First-principles data

formula, space group, functional, remark, energy relative to the composition-weighted average of Cd₃S₂Te and Cd₃S₂Se in their C2/m forms [meV per atom]
Cd₆S₄TeSe, Cm, DFT (r2SCAN), doubtful: the cell and its end members may not have kept one structure, 5.726